1. Au12Cu3Pt4 [R3, #146]: r2SCAN E_form 0.0 eV/atom
2. VAl2O4 [P4122, #91]: r2SCAN E_form -3.0 eV/atom
3. MnLa2BaO5(102) [I4/mcm, #140]: PET-MAD machine learning force field (MLFF) energy of nondissociative H2 adsorption at MLFF-relaxed geometries -0.09 eV
4. Bi7As9O24 [P1, #1]: r2SCAN ρ_calc 6.49 g/cm^3, ΔE vs. competing phases 54 meV/atom, energy of cohesion 4.03 eV/atom
5. BeNi2Co3Ge3(11-20) [P63/mcm, #193]: r2SCAN specific surface energy 1.5 J/m^2
6. LuBa2BO2N2(100) [P4/mmm, #123]: r2SCAN specific surface energy 0.9 J/m^2
7. W3Ni2MgBa6O18 [I4/mmm, #139]: r2SCAN incompressibility 142 GPa
8. monoclinic Cu2GeS3: r2SCAN magnetization M 0.0 μB per atom
9. Ta7O13N3(02-21) [R3m, #160]: r2SCAN specific surface energy 0.5 J/m^2
10. Ga16Os6Lu6Si [Fm-3m, #225]: r2SCAN ρ_calc 11.09 g/cm^3, energy of cohesion 4.80 eV/atom, DOS at the Fermi level 0.408 per eV per atom
11. Ba3Lu3H2O6F [C2]: r2SCAN shear modulus 54 GPa, E 137 GPa
12. Zr3O3N2 [P-1, #2], temperature: 1200: PET-MAD maximum minus minimum axial CTE (300–1200 K, uMLIP MD) 1.6 ppm/°C
13. MnCoAs2 [P-3m1]: r2SCAN magnetization M 1.1 μB per atom
14. Cs2S2 [Immm, #71]: r2SCAN+rVV10 magnetization M 0.0 μB per atom
15. Bi2Na3O6 [P2/c, #13]: r2SCAN E_form -1.4 eV/atom
16. La2PbS4(211) [I-42d, #122]: r2SCAN specific surface energy 0.6 J/m^2